Calculated properties

Calculations on an O atom (bonded to 2 In, 1 Ga and 1 Zn; 2.54 Å from the defect) at an O vacancy holding one H (charge +1; as H on metal; the missing O was bonded to 2 In, 1 Ga and 1 Zn; nearest metals Ga at 2.0 Å, In at 2.3 Å, Zn at 2.3 Å, In at 2.4 Å and Zn at 3.3 Å) in amorphous InGaZnO4 with LAK on r2SCAN geometries (remark: such values missed their lab check; a learned potential made the glass) yield a ¹⁷O C_Q of 2.03 MHz.